DFT results

compound; case; functional; remark; ligand-uptake reaction energy [eV]
ZnF2 (101); reaction Zn* + F* + Sn(acac)2(g) → Zn(acac)* + SnF(acac)(g) at a top Zn atom (originally bonded to 5 F), surface area of 1.32 nm² per cell; rev-vdW-DF2//r2SCAN+rVV10; not checked against measurements; -0.64
α-AlF3(01-12) at its sixfold site; reaction Al* + N2H4(g) → Al(N2H4)* at a top Al atom (originally bonded to 6 F), 1.92 nm² cell; r2SCAN+rVV10; "not checked against measurements; a state may be metastable"; -2.70
adsorbate-free CaO(100); reaction Ca(HCOO)* + HCOOH(g) → Ca(HCOO)2* + H* (on O) at a top Ca atom (originally bonded to 5 O), surface area of 1.37 nm² per cell; ωB97M-V//r2SCAN+rVV10; "not checked against measurements; a state may be metastable"; -2.00
fluorinated bixbyite In2O3(111), with 3.4 F per nm²; reaction In(CH3COO)* + F* + CH3COOH(g) → In(CH3COO)2* + HF(g) at a top In atom (originally bonded to 3 O and 3 F), 1.78 nm² cell; RPBE//r2SCAN+rVV10; "not checked against measurements; a state may be metastable"; 0.60
surface-fluorinated monoclinic ZrO2(-111) (F coverage: 18.0 atoms/nm²); "reaction Zr(acnac)2* + F* + Hacnac(g) → Zr(acnac)3* + HF(g) (acnac = 4-iminopent-2-en-2-olate) at a top Zr atom (originally bonded to 6 F; already out on the surface, 6.4 Å from its lattice site), rebuilt surface structure, A_cell = 1.33 nm²"; rev-vdW-DF2//r2SCAN+rVV10; "not checked against measurements; crowded by its periodic images; includes a rearrangement of the surface; the last uptake includes an O atom's return to its site; the surface has many rebuilt forms, and lower ones may exist; the surface is metastable, as it has a lower form"; 0.69
MnCl2 (10-14); reaction Mn(PEt3)* + PEt3(g) → Mn(PEt3)2* at a top Mn atom (originally bonded to 5 Cl), surface area of 1.58 nm² per cell; rev-vdW-DF2//r2SCAN+rVV10; "not checked against measurements; a state may be metastable"; -0.46
m-HfO2(-111) chlorinated to 9.2 Cl per nm²; reaction Hf* + Cl* + CF3COOH(g) → Hf(CF3COO)* + HCl(g) at a top Hf atom (originally bonded to 4 O and 3 Cl), surface area of 1.31 nm² per cell; rev-vdW-DF2//r2SCAN+rVV10; "not checked against measurements; includes the strain of a crowded layer; may include a rearrangement of the surface"; -1.00
beta-PbF2 (111); reaction Pb(HCOO)* + F* + HCOOH(g) → Pb(HCOO)2* + HF(g) at a top Pb atom (originally bonded to 7 F), surface area of 1.35 nm² per cell; ωB97M-V//r2SCAN+rVV10; "not checked against measurements; may include a rearrangement of the surface"; -0.15
SrF2 (111); reaction Sr(OCH3)* + F* + CH3OH(g) → Sr(OCH3)2* + HF(g) at a top Sr atom (originally bonded to 7 F), surface area of 1.29 nm² per cell; rev-vdW-DF2//r2SCAN+rVV10; not checked against measurements; 0.84
beta-ZrF4 (-111); reaction ZrH* + F* + SiH4(g) → ZrH2* + SiH3F(g) at a top Zr atom (originally bonded to 6 F), surface area of 1.80 nm² per cell; RPBE//r2SCAN+rVV10; not checked against measurements; 0.70
amorphous HfOF2 model; reaction Hf* + F* + C2H6(g) → Hf(C2H5)* + HF(g) at a top Hf atom (originally bonded to 6 F), surface area of 1.39 nm² per cell; HSE06-D3(BJ)//r2SCAN+rVV10; "not checked against measurements; a state may be metastable; one site of one small amorphous model"; 2.27
amorphous ZrF4 model; reaction Zr* + F* + C2H6(g) → Zr(C2H5)* + HF(g) at a top Zr atom (originally bonded to 6 F), surface area of 1.39 nm² per cell; rev-vdW-DF2//r2SCAN+rVV10; "not checked against measurements; one site of one small amorphous model"; 2.24
5-coordinated surface site of CrF3 (01-12); reaction Cr(CH3)* + F* + CH4(g) → Cr(CH3)2* + HF(g) at a top Cr atom (originally bonded to 5 F), surface area of 1.27 nm² per cell; r2SCAN+rVV10; "not checked against measurements; a state may be metastable"; 2.29
5-coordinated surface site of ScF3 (100); reaction Sc* + F* + NH3(g) → Sc(NH2)* + HF(g) at a top Sc atom (originally bonded to 5 F), surface area of 1.62 nm² per cell; r2SCAN+rVV10; "not checked against measurements; includes a rearrangement of the surface"; 1.02
bare (010) face of beta-phase Ga2O3; reaction GaCl3* + DME(g) → GaCl3(DME)* (DME = 1,2-dimethoxyethane) at a top Ga atom (originally bonded to 3 O), surface area of 1.37 nm² per cell; HSE06-D3(BJ)//r2SCAN+rVV10; "not checked against measurements; a state may be metastable; the surface is metastable, as it has a lower form"; -0.93
BaF2 (111); reaction Ba(py)* + pyridine(g) → Ba(py)2* (py = pyridine) at a top Ba atom (originally bonded to 7 F), surface area of 1.48 nm² per cell; r2SCAN+rVV10; "not checked against measurements; a state may be metastable"; -0.52
5-coordinated surface site of GaF3 (01-12); reaction Ga(tfac)* + F* + Htfac(g) → Ga(tfac)2* + HF(g) (tfac = trifluoroacetylacetonate) at a top Ga atom (originally bonded to 5 F), surface area of 2.01 nm² per cell; ωB97M-V//r2SCAN+rVV10; "not checked against measurements; a state may be metastable"; 0.41
fluorinated (0001)-oriented alpha-phase Al2O3, fluorine areal density 15.3×10¹⁴ cm⁻²; reaction Al(CH3COO)* + F* + CH3COOH(g) → Al(CH3COO)2* + HF(g) at a top Al atom (originally bonded to 3 O and 3 F), surface area of 1.37 nm² per cell; r2SCAN+rVV10; not checked against measurements; 0.73
δ-ZnCl2 cut to expose its (100) plane; reaction Zn* + SMe2(g) → Zn(SMe2)* at a top Zn atom (originally bonded to 4 Cl), surface area of 1.82 nm² per cell; r2SCAN+rVV10; not checked against measurements; -0.74
MgCl2 (10-14); reaction Mg* + Cl* + Hdmae(g) → Mg(dmae)* + HCl(g) (dmae = 2-dimethylaminoethoxide) at a top Mg atom (originally bonded to 5 Cl), surface area of 1.56 nm² per cell; RPBE//r2SCAN+rVV10; not checked against measurements; 0.00
5-coordinated surface site of FeF3 (01-12); reaction Fe* + F* + Hacac(g) → Fe(acac)* + HF(g) at a top Fe atom (originally bonded to 5 F), surface area of 1.33 nm² per cell; rev-vdW-DF2//r2SCAN+rVV10; not checked against measurements; -0.85
bare anatase TiO2 (101) slab; reaction Ti(tfac)2* + Htfac(g) → Ti(tfac)3* + H* (on O) (tfac = trifluoroacetylacetonate) at a top Ti atom (originally bonded to 5 O), surface area of 1.55 nm² per cell; HSE06-D3(BJ)//r2SCAN+rVV10; "not checked against measurements; a state may be metastable; crowded by its periodic images"; -0.67
CdF2 (111); reaction Cd* + F* + HBr(g) → CdBr* + HF(g) at a top Cd atom (originally bonded to 7 F), surface area of 1.50 nm² per cell; ωB97M-V//r2SCAN+rVV10; not checked against measurements; -1.01
CuCl2 (001); reaction Cu* + Cl* + H(Me2amd)(g) → Cu(Me2amd)* + HCl(g) (Me2amd = N,N'-dimethylacetamidinate) at a top Cu atom (originally bonded to 4 Cl), surface area of 1.67 nm² per cell; rev-vdW-DF2//r2SCAN+rVV10; "not checked against measurements; a ligand is more a radical than an anion; a lower magnetic state may exist; its electronic state is in doubt"; 1.08
fluorinated rutile SnO2(110), with 9.3 F per nm²; reaction Sn* + F* + Ga(NMe2)3(g) → Sn(NMe2)* + GaF(NMe2)2(g) at a top Sn atom (originally bonded to 5 O and 1 F), 1.29 nm² cell; rev-vdW-DF2//r2SCAN+rVV10; "not checked against measurements; a ligand is more a radical than an anion; electrons also move or pair; its electronic state is in doubt; sensitive to the slab's thickness"; -1.16
(10-14) CoCl2 with one additional CoCl2 unit; reaction Co(PEt3)* + PEt3(g) → Co(PEt3)2* at the added Co atom (originally bonded to 4 Cl), surface area of 1.49 nm² per cell; rev-vdW-DF2//r2SCAN+rVV10; "not checked against measurements; another spin state is close in energy"; -1.25
SnF4 (001); reaction Sn(C2H5)2* + F* + C2H6(g) → Sn(C2H5)3* + HF(g) at a top Sn atom (originally bonded to 6 F), surface area of 1.65 nm² per cell; RPBE//r2SCAN+rVV10; "not checked against measurements; a state may be metastable"; 0.29
AgCl (100); reaction Ag(CO)* + CO(g) → Ag(CO)2* at a top Ag atom (originally bonded to 4 Cl), surface area of 1.81 nm² per cell; HSE06-D3(BJ)//r2SCAN+rVV10; "not checked against measurements; a state may be metastable; the whole slab distorted, so it may not be the real surface"; 0.05
CuCl (110); reaction Cu* + CO(g) → Cu(CO)* at a top Cu atom (originally bonded to 3 Cl), surface area of 1.60 nm² per cell; ωB97M-V//r2SCAN+rVV10; "not checked against measurements; the whole slab distorted, so it may not be the real surface"; -0.65
bare Cr2O3(01-12); reaction Cr(HCOO)2* + HCOOH(g) → Cr(HCOO)3* + H* (on O) at a top Cr atom (originally bonded to 5 O), 1.32 nm² cell; rev-vdW-DF2//r2SCAN+rVV10; "not checked against measurements; a state may be metastable; the last uptake includes an O atom's return to its site"; -1.78